Computed values

MACE-MPA-0 (machine-learned potential) run on SnGe2SiO8 in P3 finished: lowest zone-centre optic mode frequency (negative when imaginary) = -77.52 1/cm
rigid-ion Morse (force field) run on cubic SnTiMg4O8 in F-43m finished: V/N = 11 Å3/atom
MACE-MPA-0 (machine-learned potential) run on hexagonal ZnIrTh in P-62m (remark: without LO-TO splitting) finished: highest phonon wavenumber at q = 0 (without LO–TO splitting) = 156 1/cm
PBE run on Al2NP in P3m1 finished: C44 = 51.91 GPa
r2SCAN run on stannite CdCu2GeSe4 in I-42m, +1.5% biaxial strain in the (110) plane, other dimensions held finished: elastic strain energy = 4.290 meV per atom, average in-plane stress (tensile positive) = 2.047 GPa
PBE run on ScYSi2O7 in C2 finished: average electron effective mass = 2.13 m₀
PBEsol run on ZrSiC2 in P63mc, -3% biaxial strain in the (10-10) plane (remark: doubtful: the k-points may have missed a band edge, or a crossing of bands) finished: computed Eg^dir = 0.783 eV
PET-OMat-S (machine-learned potential) run on NbCu in P63/mmc finished: bulk elastic modulus = 146 GPa